r2SCAN run on rhombohedral Ca2LaTaO6 [No. 148] finished: electron effective mass = 0.79 m_e
PBEsol run on coesite (SiO2) [No. 15], -0.8% [001] uniaxial strain finished: electron effective mass = 0.47 m_e [measured: SiO2 (amorphous): electron mass = 0.5 m_e (film, tunnelling effective mass, thermally grown thin oxide, Fowler-Nordheim tunnelling)]
rVV10 run on triclinic C10H8Br2F2N2Pd [No. 2], at 0.5 GPa (remark: doubtful) finished: electron effective mass = 1.88 m_e
mBJ run on anticotunnite Li2O, -0.75% [001] uniaxial strain (remark: doubtful: the differences between the cells may be largely numerical noise or rounding) finished: electron effective mass = 0.84 m_e
r2SCAN run on monoclinic Y2CuAgSe4 [No. 6], +2.4% (001) biaxial strain, out-of-plane dimension fixed finished: electron effective mass = 0.77 m_e
r2SCAN+D3(BJ)-ATM run on C6H14N4O4Te2 [P-1] (remark: doubtful) finished: electron effective mass = 3.44 m_e
SCC-DFTB+LJ (tight binding) run on triclinic C22H32S4 [No. 2] (remark: doubtful) finished: electron effective mass = 3.09 m_e
r2SCAN run on orthorhombic Mg2Hg3Se4Te [No. 44] (remark: doubtful: the gap is so narrow that the bands may be inverted) finished: electron effective mass = 0.06 m_e
TASK run on rhombohedral Pb2Y2ZnW2O12 [No. 148], (0001) in-plane biaxial strain of +1% (remark: doubtful) finished: electron effective mass = 2.37 m_e
HSE06+D3(BJ) run on monoclinic C8H6Te2 [No. 14] (remark: doubtful) finished: electron effective mass = 1.75 m_e
r2SCAN+D3(BJ) run on monoclinic CH7N7O4 [No. 7], at 2 GPa finished: electron effective mass = 4.38 m_e
PBEsol run on cubic perovskite RbCdF3 finished: electron effective mass = 0.42 m_e
r2SCAN run on tetragonal AuInSnTe4 [No. 82], at the lattice parameters of AgInSnTe4 finished: electron effective mass = 0.07 m_e
SG4 run on Cd2GeO4 [I-42d] finished: electron effective mass = 0.22 m_e [measured: Cd2GeO4 (amorphous): electron mass = 0.33 m_e]
BEEF-vdW run on M'-LuTaO4, (100) in-plane biaxial strain of +1% finished: electron effective mass = 2.16 m_e
LDA run on monoclinic Ba2SrMgS4 [No. 10] finished: electron effective mass = 0.40 m_e
LAK run on monoclinic Pb2H2Cl4 [No. 14] finished: electron effective mass = 0.76 m_e
HSE06+D3 run on monoclinic C2HgN2Se2 [No. 12], at the lattice parameters of C2HgN2S2 finished: electron effective mass = 0.67 m_e
TM run on trigonal BaMgAg2As2O8 [No. 147] finished: electron effective mass = 0.34 m_e
r2SCAN run on beta-SnS, (010) in-plane biaxial strain of -1% (remark: doubtful: the gap is so narrow that the bands may be inverted) finished: electron effective mass = 0.25 m_e [measured: unstrained SnS (orthorhombic, Pnma): electron mass = 0.45 m_e (density-of-states)]
HLE17 run on quartz-type GeO2 finished: electron effective mass = 0.52 m_e
r2SCAN run on tetragonal YAgSe2 [No. 113] finished: electron effective mass = 0.38 m_e
mTASK run on trigonal Pb3F4Br2 [No. 164] finished: electron effective mass = 0.96 m_e
r2SCAN+D3(BJ) run on orthorhombic In2O2ClBr [No. 25] finished: electron effective mass = 0.31 m_e